DFT results

Calculations on monoclinic Zn<sub>2</sub>Ge<sub>2</sub>AsP<sub>3</sub> (C2) with AMSET without the carriers' screening of phonons (r²SCAN's bands fitted to HSE06's, with spin-orbit coupling) yield an AMSET-calculated mobility at 600 K for a hole concentration of 10¹⁹ cm⁻³ of 79 cm²/Vs.